DFT results

## PrCoC6N6 (P6_3/mmc, #194)
DFT-r2SCAN results
ΔEf: -0.1 eV atom⁻¹

## Sc2Fe6Ge3 (P-62m)
DFT-r2SCAN results
ΔEf: -0.2 eV atom⁻¹

## Cs2Pb2Cl5F (Amm2)
r2SCAN+rVV10 results
ΔEf: -2.0 eV atom⁻¹

## GaZnMg3 (C2/m, #12)
DFT-r2SCAN results
ΔEf: -0.1 eV atom⁻¹

## LiPaSeS2 (P21/m)
DFT-r2SCAN results
ΔEf: -1.6 eV atom⁻¹

## C12H15CuN3O5 (P-1, #2)
r2SCAN+rVV10 results
ΔEf: -0.3 eV atom⁻¹

## SnZn3 (P-1, #2)
DFT-r2SCAN results
ΔEf: 0.1 eV atom⁻¹

## IrRh2Li3O6 (C2/m, #12)
DFT-r2SCAN results
ΔEf: -1.3 eV atom⁻¹

## In4Hg3Cl4 (Amm2, #38)
r2SCAN+rVV10 results
ΔEf: -0.7 eV atom⁻¹

## ZnLaLiAs2 (P3m1, #156)
DFT-r2SCAN results
ΔEf: -1.1 eV atom⁻¹

## AlCu6Si (P4/mmm, #123)
DFT-r2SCAN results
ΔEf: -0.1 eV atom⁻¹

## SnLa2Cl2 (P-3m1, #164)
r2SCAN+rVV10 results
ΔEf: -2.0 eV atom⁻¹